Calculated properties

Calculations on the (011) surface of AgMgNiF<sub>6</sub> (C2/c) (outermost layer F, subsurface 2 F) with r²SCAN+U yield a magnetic moment within the atomic spheres of the uppermost Ni atoms of 1.64 μ_B and a magnetic moment within the atomic spheres of the uppermost Ag atoms of 0.54 μ_B.

With DFT (r2SCAN), we obtain for the (101) surface of ScRuGa (Imma) (outermost layer half a plane of Ga, subsurface Sc) a magnetic moment within the atomic spheres of the uppermost Ru atoms of 0.12 μ_B.

With DFT (r2SCAN), we obtain for the (110) surface of MnCoRhGa (F-43m) (ending in MnCoRhGa over MnCoRhGa) a magnetic moment within the atomic spheres of the uppermost Mn atoms of 3.94 μ_B and a magnetic moment within the atomic spheres of the uppermost Co atoms of 1.68 μ_B.

Calculations on the (010) surface of BaCuTe2O7 (Ama2) (ending in Ba over 2 O) with DFT (r2SCAN) yield a magnetic moment within the atomic spheres of the uppermost Cu atoms of 0.67 μ_B.

With r²SCAN+U, we obtain for the (100) surface of VWO<sub>4</sub> (I4<sub>1</sub>md) (outermost layer O, subsurface VWO<sub>2</sub>) a magnetic moment within the atomic spheres of the uppermost V atoms of 1.52 μ_B.

Calculations on the (010) surface of Fe<sub>3</sub>Si<sub>4</sub> (C2/m) (outermost layer Fe<sub>3</sub>Si<sub>4</sub>, subsurface Fe<sub>3</sub>Si<sub>4</sub>) with DFT (r2SCAN) yield a magnetic moment within the atomic spheres of the uppermost Fe atoms of 2.46 μ_B.

With DFT (r2SCAN), we obtain for the (11-1) surface of BaCaCuO<sub>3</sub> (C2/m) (outermost layer Ba, subsurface O) a magnetic moment within the atomic spheres of the uppermost Cu atoms of 0.27 μ_B.

With r²SCAN+U, we obtain for the (110) surface of Ca2MnO4 (I4/mmm) (ending in half a plane of O over Ca2MnO2) a magnetic moment within the atomic spheres of the uppermost Mn atoms of 2.39 μ_B.

With r²SCAN+U, we obtain for the (100) surface of CaMnF6 (Fm-3m) (ending in F over CaMnF4) a magnetic moment within the atomic spheres of the uppermost Mn atoms of 2.42 μ_B.

With DFT (r2SCAN), we obtain for the (001) surface of NaCuZr2F11 (P-1) (ending in half a plane of Na over F) a magnetic moment within the atomic spheres of the uppermost Cu atoms of 0.80 μ_B.

Calculations on the (100) surface of Fe<sub>5</sub>Ga<sub>2</sub>B<sub>2</sub> (Cmce) (outermost layer Ga, subsurface 2 Fe) with DFT (r2SCAN) yield a magnetic moment within the atomic spheres of the uppermost Fe atoms of 2.28 μ_B.

Calculations on the (001) surface of BaCr<sub>2</sub>(P<sub>2</sub>O<sub>7</sub>)<sub>2</sub> (P-1) (outermost layer O, subsurface PO) with r²SCAN+U yield a magnetic moment within the atomic spheres of the uppermost Cr atoms of 2.39 μ_B.